DFT results

formula  space group  case  functional  remark  result  experimental value
ordered In₀.₆₂₅Ga₀.₃₇₅P  No. 160  Al at the Ga position (site 1 of 3), with 11.1% aluminum  DFT-LDA  -  calculated widest gap near the Fermi level 0.484 eV; calculated gap between filled and empty levels 0.484 eV  -
Ba2Ag6In  P-3m1  (10-10) surface, 10.9 Å film  r2SCAN meta-GGA  -  surface energy 0.53 J/m²  -
PtSeTe  C2/m  Sb substituting for Se (site 2 of 2), 1 in 12  rVV10  -  density of states within about 0.4 eV of the Fermi level 0.355 states/eV per atom  -
Ba₃SiO₅  No. 215  Al at the Si position, site fraction 1/4  OFR2  -  calculated widest gap near the Fermi level 3.404 eV; calculated gap between filled and empty levels 0.000 eV  -
ZrNbCAs  No. 164  -  BEEF-vdW  doubtful: it includes the strain energy of another functional's geometry  energy of formation -0.86 eV per atom  -
BaPdAg2  R-3m  -  DFT (PBEsol)  -  elastic constant C13 17.99 GPa; elastic constant C33 76.41 GPa; elastic constant C44 9.41 GPa; Poisson's ratio (Hill average) 0.341; longitudinal speed of sound in a polycrystal 3.175 km/s; transverse speed of sound in a polycrystal 1.560 km/s  -
PdGeSe₄  No. 2  Ga at the Ge position, site fraction 1/6  r2SCAN+D3(BJ)  -  density of states within about 0.4 eV of the Fermi level 0.341 states/eV per atom  -
Pt₃PdNi₄  No. 99  (110) face, film thickness 5.7 Å  DFT (PBEsol)  -  surface energy 2.37 J/m²  -
RbNaCdO₂  -  slab cut parallel to the (001) plane, around 7 Å in thickness, indices relative to the ordered structure's axes, outermost Rb exchanged for Tl  r2SCAN meta-GGA  -  calculated smallest direct gap 2.329 eV  -
KZnSb  P-6m2  -  GW (G0W0@r2SCAN)  -  calculated smallest direct gap 1.431 eV  -
In₅Bi  No. 155  neutral In-on-Bi antisite defect, 24-atom cell, In-rich growth conditions  r2SCAN meta-GGA  doubtful: it includes the strain energy of another functional's geometry  defect formation energy 0.18 eV  -
ordered In₀.₂Ga₀.₈As  No. 8  Si at the As position (site 4 of 5), site fraction 1/15  HSE06 hybrid DFT  -  calculated widest gap near the Fermi level 0.984 eV; calculated gap between filled and empty levels 0.000 eV  In0.2Ga0.8As (alloy, F-43m): band gap = 1.13 eV (film, 300 K, direct, epitaxial single crystal on (100) GaAs, n = 1e17 to 1e18 cm-3, electroreflectance)
Nb₅Cu₄Si₄  No. 87  -  r2SCAN meta-GGA  -  density of states within about 0.4 eV of the Fermi level 0.315 states/eV per atom  -
Ba₂MgSeO₆  No. 225  (110) face, film thickness 8.4 Å  r2SCAN meta-GGA  -  ionization potential 5.64 eV  -
ordered In₀.₂Al₀.₈As₀.₆Sb₀.₄  No. 8  (010) face, film thickness 4.2 Å  DFT (PBEsol)  -  surface energy 0.54 J/m²  -
YFe₄As₂  No. 136  (100) face, film thickness 3.6 Å  HISS  -  net moment 1.73 μB per atom  -
Sr₈Sb₅Te  No. 82  neutral missing Sb atom (site 2 of 2), 28-atom simulation cell, with respect to the elemental phases  SevenNet-l3i5 (machine-learned potential)  -  defect formation energy 1.83 eV  -
Cu₂GeSe₃  No. 36  -  AK13  -  mean electron mass 0.11 electron masses  -
Mg4Ag4BiSb3  I4mm  -  r2SCAN meta-GGA  -  density of states within about 0.4 eV of the Fermi level 0.143 states/eV per atom; energy of mixing from MgAgBi and MgAgSb in the P4/nmm structure 4.651 meV/atom  -
InGeS₃  -  Zn at the In position in a sheet, site fraction 1/8  PET-OMat-S (machine-learned potential)  -  substitution energy 0.59 eV  -
2H-MoSe₂  -  Au at the Mo position, with 12.5% gold  HSE06+D3(BJ)  -  calculated gap between filled and empty levels 0.000 eV  -
La₂Pt₃PdSn₂  No. 156  -  r2SCAN meta-GGA  -  lattice constant a 4.615 Å; lattice constant c 9.615 Å  -
PdAg₄Sn  No. 12  (010) face, film thickness 4.3 Å  r2SCAN meta-GGA  -  mean distance to the nearest neighbour 2.788 Å; distance between the film's outermost nuclei 2.388 Å; shortest distance between two atoms 2.783 Å  -
ordered Cs₀.₅Rb₀.₅Ag₃Te₀.₅S₁.₅  No. 8  -  r2SCAN meta-GGA  -  volume 32.1 Å³ per atom  -